r2SCAN gives BaCo2N2 (#140) an unscreened Drude plasma frequency ħω_p of 1.96 eV, a lowest plasmon excitation energy of 11.15 eV, a solar-weighted absorptance of an optically thick sample of 56 %, a T_vis of a 10 nm film of 35 % and an average imaginary part of the interband relative permittivity (800–2500 nm) of 19.